[r2SCAN] tetragonal AuHfPt2 (I4/mmm, tetragonal), -0.5% biaxial strain parallel to (001): length of lattice vector a = 4.046 Å, c = 8.103 Å, theoretical density = 19.17 g/cm^3, mean nearest-neighbor separation = 2.861 Å, shortest Au nearest-neighbour distance = 2.861 Å, maximum distance from Au to its first-shell neighbors = 2.863 Å
[PBEsol] tetragonal Br5NiRb2 (I4mm, tetragonal) (remark: without LO-TO splitting): maximum zone-center phonon frequency (no LO-TO splitting) = 283 cm^-1